First-principles data

[r²SCAN] tetragonal RuPt (No. 129), (102) facet: surface energy = 2.22 J/m²
[r²SCAN] triclinic Tl9GaTi3O12 (No. 1), (10-1) facet: surface energy = 0.15 J/m²
[r2SCAN+rVV10] CaP2O6N2H6 (P21/c), (101) surface: surface energy = 0.79 J/m²
[r²SCAN] TiTa6Fe6 (R-3m), (01-12) surface: surface energy = 2.91 J/m²
[r²SCAN] hexagonal Sc2PN (No. 194), (10-11) facet: surface energy = 1.40 J/m²
[r²SCAN] monoclinic Bi3GeVMoO12 (No. 3), (021) facet: surface energy = 0.56 J/m²
[r²SCAN] orthorhombic YRhO3 (No. 62), (021) facet: surface energy = 2.03 J/m²
[r²SCAN] NiAs-type platinum monobismuthide, (10-10) facet: surface energy = 0.64 J/m²
[r²SCAN] olivine-type LiScSiO4, (101) facet: surface energy = 1.16 J/m²
[r²SCAN] tetragonal La3Mo2N6 (No. 139), (001) facet: surface energy = 1.10 J/m²
[r²SCAN] tetragonal Ta14Nb4W6GeS3 (No. 99), (001) facet: surface energy = 0.19 J/m²
[r²SCAN] Pd8InB (P3m1), (0001) surface: surface energy = 1.31 J/m²
[r2SCAN+rVV10] monoclinic ordered SnSe0.5S0.5 (No. 11), (011) facet: surface energy = 0.39 J/m²
[r2SCAN+rVV10] CdBe4Te5 (Cmc21), (010) surface: surface energy = 0.47 J/m²
[r²SCAN] trigonal Th2C (No. 164), (0001) facet: surface energy = 0.72 J/m²
[r²SCAN] orthorhombic La3CBi (No. 62), (001) facet: surface energy = 0.74 J/m²
[r²SCAN] triclinic Ba12HgPt5O18 (No. 2), (1-10) facet: surface energy = 0.66 J/m²
[r²SCAN] orthorhombic Sr5W3O14 (No. 41), (011) facet: surface energy = 1.02 J/m²
[r²SCAN] TlBa6Lu2Ta3O18 (P-3), (0001) surface: surface energy = 1.26 J/m²
[r²SCAN] tetragonal HfNi2Si2 (No. 139), (103) facet, non-spin-polarized: surface energy = 1.79 J/m²
[r²SCAN] Co7Ge (C2/m), (11-1) surface: surface energy = 2.01 J/m²
[r2SCAN+U+rVV10] monoclinic MnC2H3PO6·2H2O (No. 14), (100) facet: surface energy = 0.58 J/m²
[r²SCAN] cubic Mo3Ir (No. 223), (310) facet: surface energy = 3.03 J/m²
[r²SCAN] KCuHfSe3 (Cmcm), (130) surface: surface energy = 0.40 J/m²